Calculated properties

Q: What does HSE06, on r²SCAN's cells give for TlPt2Se3 [#164]?
A: The dE_g/dP (HSE06) is -377.7 meV per GPa.